First-principles data

Formula, Space group, Case, Theory, Remark, Result
rhombohedral TiP₂S₆, No. 146, "neutral V_{Ti}, 36-atom cell, from the pure elements", MACE-MPA-0 (machine-learned potential), doubtful: it includes the strain energy of another functional's geometry, E_form 6.6 eV
TaNb3Ru12, Im-3m, -, HSE06, -, K0 307 GPa